Simulation summary

crystal; system; functional; remark; ¹⁷O quadrupolar coupling constant C_Q [MHz]
glassy InGaZnO₄; O atom (bonded to 3 In and 1 Ga at 1.91 to 2.33 Å), melt-quench model no. 6, without defects; r2SCAN with semicore states; "such values missed their lab check; a learned potential made the glass"; 2.48